Calculated properties

Task: estimate the harmonic transition-state theory on rev-vdW-DF2 result for the reaction Ti(CH3CH(CH3)O)3(CH3C(CH3)O)* → Ti(CH3CH(CH3)O)3* + CH3C(CH3)O* on Si-terminated C54-TiSi2(111) (remark: this method missed its lab check on barriers).
Answer: log10 of the rate constant of the forward reaction in s⁻¹ at 200 °C 5.3, log10 of the rate constant of the forward reaction in s⁻¹ at 300 °C 6.7, log10 of the rate constant of the forward reaction in s⁻¹ at 400 °C 7.7 and log10 k$_b$ (s⁻¹ per site, unit coverages) at 300 °C 2.5

Task: estimate the PBEsol on HSE06 geometries result for interstitial Ti in 4H-SiC in P63mc (4H polytype, charge 0, spin 1, about Cs symmetry, nucleus: Si with 4 C at 1.86 to 1.98 Å and 1 Ti at 2.45 Å, 2.45 Å from the atom with the most spin, mean of 2 alike) (remark: the ground state is unsure).
Answer: spin-up minus spin-down electron count in the atom's Voronoi cell 0.074 electrons

Task: estimate the r2SCAN result for a Zn atom (neighbours O at 2.01, 2.01, 2.03 and 2.05 Å; H at 1.78 Å; nearest metal Zn at 2.72 Å; 1.78 Å from the defect) at interstitial H (charge -1; as H on metal; nearest metals Zn at 1.8 Å, In at 1.9 Å, Zn at 2.0 Å, Zn at 3.0 Å and In at 3.1 Å) in amorphous indium zinc oxide with an atomic In:Zn ratio of 1:1 (remark: such values missed their lab check; a learned potential made the glass; it may ionize in a larger cell; usually not the lowest form at this charge).
Answer: ⁶⁷Zn quadrupolar coupling constant C_Q 15.9 MHz and EFG asymmetry parameter η 0.26

Q: What does r2SCAN give for wurtzite GaN with 41.7% Sc on the cation sublattice ((0001) film, in-plane biaxial strain -3%, a single quasi-random Ga$_{28}$Sc$_{20}$N$_{48}$ configuration, best (lowest) unconstrained path found for reversing P in 48 f.u.) (remark: not checked against measurements)?
A: The polarization reversal barrier is 77.4 meV per formula unit.

Q: What does r2SCAN ΔSCF give for $\mathrm{Vac_{O}}$–$\mathrm{Ga_{Zr}}$ in monoclinic zirconia (charge +1, on the O site with 3 Zr at 2.05 to 2.16 Å, atom: Zr with 6 O at 2.04 to 2.24 Å, 2.2 Å from the defect) (remark: such values missed their lab check, which had only other elements)?
A: The Zr 3d core-level shift (CLS) referenced to the ideal bulk crystal is 0.36 eV, the initial-state component of the zirconium 3d XPS chemical shift, referenced to the defect-free host is 0.37 eV and the final-state relaxation contribution to the Zr 3d BE shift from the perfect-lattice value is -0.01 eV.

Q: What does transition-state theory on rev-vdW-DF2//r2SCAN+rVV10 give for Mo(C6H6)2 adsorbed on a full inhibitor layer of butanethiol (bound by BuSH → C4H9* + S* + ½ H2; 2.7 per nm²), less one molecule per cell, on clean W(110) (in-plane cell area 1.48 nm², pressure of the gas 10 Pa) (remark: not checked against measurements; a structure isn't fully relaxed; the inhibitors move aside, over an unknown barrier; with estimated vibrations)?
A: The log10 θ$_{eq}$ of the intact molecule at 250 °C, neglecting reactions is 0.0.

Task: estimate the rev-vdW-DF2 result for CN adsorbed on IrSi(011) with Si termination (axes b < a < c) (1.57 nm² of surface per periodic cell) (remark: the surface itself rearranges; at best metastable in rev-vdW-DF2; may be far too high, as forms that rebuild the surface were set aside).
Answer: work function at a coverage of 13.3 per nm² 8.87 eV and average Bader charge per adsorbate at a coverage of 13.3 nm⁻² -0.70 e

Q: What does r2SCAN with HSE06 band edges give for a $\mathrm{Cr_{i}}$ center in cubic MgO (magnesium oxide) in Fm$\bar{3}$m (remark: a lower state may be missing; less sure for a partly filled d or f shell; the host's gap may be too narrow)?
A: The (+1/+2) charge transition level above the VBM is 3.75 eV, the (+1/+2) charge transition level below the CBM is 2.79 eV, the (0/+1) charge transition level above the VBM is 5.74 eV and the (0/+1) charge transition level below the CBM is 0.79 eV.